ωB97M(2) with measured sublimation enthalpies run on reaction Ru(tmm)(CO)3(g) + 6 O2(g) → Ru(s) + 5 CO2(g) + 2 CO(g) + 3 H2O(g), tmm: trimethylenemethane (remark: the same calculation in ωB97M-V missed its lab check) finished: reaction enthalpy at 298 K = -25.29 eV
CCSD(T) with measured sublimation enthalpies run on net reaction Ni(CO)4(g) + 2O2(g) = Ni(s) + 4CO2(g) finished: reaction enthalpy at 298 K = -9.66 eV